Within PBEsol, NbB3 in C2/c is found to have a root mean square Fermi speed of 0.58 ×10⁶ m/s, a coupling weighted logarithmic mean phonon energy of 39 meV, a coupling weighted root mean square phonon energy of 52 meV, a lambda times mean square phonon energy of 1100 meV², a phonon energy below which half of lambda lies of 29 meV and a highest phonon energy of 120 meV. Within r2SCAN, Y3ZrN4 in Cmmm is found to have a root mean square Fermi speed of 0.90 ×10⁶ m/s, a coupling weighted logarithmic mean phonon energy of 37 meV, a coupling weighted root mean square phonon energy of 43 meV, a lambda times mean square phonon energy of 640 meV², a phonon energy below which half of lambda lies of 45 meV and a highest phonon energy of 73 meV. LaSbTe in P4/nmm was studied in PBEsol + SOC, where its root mean square Fermi speed equals 0.88 ×10⁶ m/s, its coupling weighted logarithmic mean phonon energy equals 10 meV, its coupling weighted root mean square phonon energy equals 12 meV, its lambda times mean square phonon energy equals 51 meV², its phonon energy below which half of lambda lies equals 11 meV and its highest phonon energy equals 18 meV. Pt2RhSn in P4/mmm was studied in PBEsol + SOC, where its root mean square Fermi speed equals 0.30 ×10⁶ m/s, its coupling weighted logarithmic mean phonon energy equals 13 meV, its coupling weighted root mean square phonon energy equals 14 meV, its lambda times mean square phonon energy equals 78 meV², its phonon energy below which half of lambda lies equals 13 meV and its highest phonon energy equals 26 meV. Within PBEsol + SOC, Ti2SbP in P63/mmc is found to have a root mean square Fermi speed of 0.32 ×10⁶ m/s, a states of both spins at Fermi level of 0.30 per eV per atom, an electron phonon coupling lambda of 0.13, a transport electron phonon coupling of 0.15, a phonon energy below which half of the transport coupling lies of 29 meV and a phonon energy below which half of the resistivity at 77 K lies of 21 meV. Within PBEsol + SOC, PtTe in R-3m is found to have a root mean square Fermi speed of 0.79 ×10⁶ m/s, a coupling weighted logarithmic mean phonon energy of 9.3 meV, a coupling weighted root mean square phonon energy of 12 meV, a lambda times mean square phonon energy of 70 meV², a phonon energy below which half of lambda lies of 8.6 meV and a highest phonon energy of 23 meV. ZrCuSn2 in P4/nmm was studied in r2SCAN, where its root mean square Fermi speed equals 0.57 ×10⁶ m/s, its coupling weighted logarithmic mean phonon energy equals 11 meV, its coupling weighted root mean square phonon energy equals 15 meV, its lambda times mean square phonon energy equals 110 meV², its phonon energy below which half of lambda lies equals 12 meV and its highest phonon energy equals 27 meV. Within r2SCAN, Y2NiIn8 in P4/mmm is found to have a root mean square Fermi speed of 0.73 ×10⁶ m/s, a coupling weighted logarithmic mean phonon energy of 11 meV, a coupling weighted root mean square phonon energy of 14 meV, a lambda times mean square phonon energy of 68 meV², a phonon energy below which half of lambda lies of 12 meV and a highest phonon energy of 23 meV. Within PBEsol + SOC, bcc tantalum is found to have a root mean square Fermi speed of 0.64 ×10⁶ m/s, a coupling weighted logarithmic mean phonon energy of 12 meV, a coupling weighted root mean square phonon energy of 14 meV, a lambda times mean square phonon energy of 180 meV², a phonon energy below which half of lambda lies of 13 meV and a highest phonon energy of 21 meV. Within r2SCAN, D019 ZrNi3 in P63/mmc is found to have a root mean square Fermi speed of 0.23 ×10⁶ m/s, a states of both spins at Fermi level of 0.51 per eV per atom, an electron phonon coupling lambda of 0.15, a transport electron phonon coupling of 0.18, a phonon energy below which half of the transport coupling lies of 23 meV and a phonon energy below which half of the resistivity at 77 K lies of 18 meV. Within r2SCAN, Ba3Pd2Zn2 in Immm is found to have a root mean square Fermi speed of 0.39 ×10⁶ m/s, a coupling weighted logarithmic mean phonon energy of 7.4 meV, a coupling weighted root mean square phonon energy of 9.2 meV, a lambda times mean square phonon energy of 42 meV², a phonon energy below which half of lambda lies of 7.2 meV and a highest phonon energy of 19 meV. Within PBEsol + SOC, TaW in P21/m is found to have a root mean square Fermi speed of 0.66 ×10⁶ m/s, a coupling weighted logarithmic mean phonon energy of 16 meV, a coupling weighted root mean square phonon energy of 18 meV, a lambda times mean square phonon energy of 120 meV², a phonon energy below which half of lambda lies of 18 meV and a highest phonon energy of 26 meV.